DFT results

Within PBE, the (110) surface of HfGeTe4 (Cmc21) (7.7 Å film) is found to have an electron affinity of 4.1 eV. Within rVV10, a (0 1 0) slab of Sc4InN5 (Immm) (4.6 Å slab) is found to have an electron affinity of 3.0 eV. A (1 0 0) slab of PbFCl-type zirconium oxysulfide (3.6 Å slab) was studied in LDA, where its electron affinity equals 4.8 eV. Within PBEsol, a (1 0 0) slab of lithium hafnate (Li2HfO3) (C2/m) (14.0 Å slab) is found to have an electron affinity of 2.0 eV. Within HSE06, a (1 1 0) slab of Pb2SSe (P4mm) (9.2 Å slab) is found to have an electron affinity of 3.4 eV. A (100)-cut slab of GeSiN2O (~10 Å thick, indexed on the ordered crystal's axes, outermost N replaced by P) was studied in PBEsol, where its electron affinity equals 3.8 eV. Within TPSS, a (001) film of ScN (about 9 Å thick) is found to have an electron affinity of 3.3 eV. Within r2SCAN+D4, a (1 0 0) slab of HgZn4Se4Te (Imm2) (8.4 Å slab) is found to have an electron affinity of 4.2 eV. Within PBE, a (0 0 1) slab of titanium dioxide-II (9.9 Å slab) is found to have an electron affinity of 4.5 eV. Measurements on TiO2 (rutile, P42/mnm) find an electron affinity of 3.9 eV (approximate). Within r2SCAN, a (0001) slab of tin dioxide (SnO2) (P3_221) (10.4 Å slab) is found to have an electron affinity of 5.4 eV. Experiment gives SnO2 (phase not stated) an electron affinity of 4.3 eV (conduction band minimum relative to vacuum). The (010) surface of Ag3In2BiO6 (C2/m) (10.2 Å film) was studied in PBEsol, where its electron affinity equals 3.6 eV. A substitutional tellurium impurity at the sulfur site in a sheet of B6C3SeS2 (on 1 of 6 sublattice sites) was studied in PBE (remark: doubtful), where its electron affinity equals 3.6 eV. Within PBE+D3(BJ), a (0 1 0) slab of GaAl2P2As (Imm2) (17.8 Å slab) is found to have an electron affinity of 4.2 eV. A (0 1 0) slab of Cd2ZnSSe2 (Cm) (8.4 Å slab) was studied in HSE06@PBE, where its electron affinity equals 4.0 eV. Within HSE06, an ultrathin sheet of r-boron nitride (R3m) (layer count 1) is found to have an electron affinity of 1.0 eV. Measurements on BN (cubic, F-43m) find an electron affinity of -0.3 eV. An ultrathin sheet of lead(II) oxide (PbO) (P4/nmm) (4 layers thick) was studied in rVV10, where its electron affinity equals 2.9 eV. The (11-20) surface of ScAlO3 (R-3) (7.5 Å film) was studied in r2SCAN, where its electron affinity equals 2.6 eV. The (11-20) surface of In2AlP2As (P3m1) (6.2 Å film) was studied in r2SCAN+D3(BJ), where its electron affinity equals 4.6 eV. An ultrathin sheet of Sn3GeS4 was studied in PBE (remark: doubtful), where its electron affinity equals 3.3 eV. Within r2SCAN, a (11-20) slab of SnGeSi4 (P3m1) (film thickness: 4.0 Å, termination: H) is found to have an electron affinity of 2.9 eV. A (10-10) slab of Ge3Si (P6_3mc) (film thickness: 13.7 Å, termination: H) was studied in HSE06, where its electron affinity equals 3.4 eV. Within LDA, the (110) surface of chalcopyrite CuGaSe2 (I-42d) (4.0 Å film) is found to have an electron affinity of 4.0 eV. Measurements on CuGaSe2 (I-42d) find an electron affinity of 4 eV. A (0 1 0) slab of H-lanthanum borate (P2_1/m) (5.1 Å slab) was studied in PBE+D4, where its electron affinity equals 2.9 eV. Within r2SCAN, a (11-20) slab of In2GaSb3 (P3m1) (4.5 Å slab) is found to have an electron affinity of 3.7 eV.